DFT results

| Crystal | Symmetry | System | Method | Remark | Ratio of this step's formation energy per unit length to that of the step along [011] | Formation energy per unit step length extrapolated to the non-interacting step limit from terrace widths between 5.2 and 12.1 Å [meV/Å] |
|---|---|---|---|---|---|---|
| Ni | #225 | step edge parallel to [010] between (100) terraces, 1 ML high, unreconstructed | RPBE on rescaled PBEsol geometries | the same calculation in r2SCAN+rVV10 missed its lab check | 1.37 | 88.4 |